Computed values

Task: estimate the r2SCAN+rVV10 result for the reaction Ga-O + H2S → Ga-SH + H-O of one molecule with one Ga-O bond in amorphous Ga2O3 (at one 1.91 Å bond picked for a low transition state, with the attacked Ga bonded to 5 O, and the leaving O to 3 Ga at angles of 120° and 121° to the bond) (remark: not checked against measurements; a learned potential made the glass; the search is unsure in glasses with a metal).
Answer: E(pre-reaction complex) − E(empty glass) − E(free molecule) -0.07 eV

Q: What does r2SCAN+rVV10 give for the reaction O-SiH2I* + OH → O-SiHI* + H2O (hydrogen abstraction by a radical; following O-H* + SiH2I2 → O-SiH2I* + HI; the grafted Si is bonded to one O of the surface) on (101) surface of α-cristobalite SiO2 with 4.9 Q³ silanols per nm² (cell area 1.63 nm²) (remark: not checked against measurements; no other adsorption site was searched)?
A: The initial-state adsorption energy ΔE_ads (negative if energetically favourable) is -0.42 eV.

Task: estimate the HSE result for aluminum vacancy near the interface of (0001)-oriented Al0.25Ga0.75N with Al2O3 (Al0.25Ga0.75N (0001) Ga-face against Al2O3, interface 1, 0.8 Å into Al0.25Ga0.75N, site bonded to 3 N + 1 O) (remark: one site in one model).
Answer: net magnetic moment (spin only) in charge state -2 1 Bohr magnetons, shortest O-N distance across the vacancy in charge state -2 3.28 Å and highest Hirshfeld atomic spin density, on N, q = -2 0.73 Bohr magnetons

Task: estimate the DD-PBE0 on HSE06 geometries result for a defect pair of a boron atom occupying a magnesium lattice site and a lithium atom occupying a magnesium lattice site (BMg–LiMg) in periclase (MgO) (charge -1, spin 1/2, about Cs symmetry, nucleus: B with 3 O at 1.51 to 1.58 Å, 1 Li at 2.50 Å and 2 Mg at 2.51 Å, part of the defect and with the most spin).
Answer: isotropic component of the boron-11 hyperfine interaction 641 MHz, ¹¹B anisotropic hyperfine constant b (A∥ = a + 2b) 39.0 MHz, nuclear quadrupole coupling constant of ¹¹B -1.57 MHz and Voronoi spin population of the atom 0.669 electrons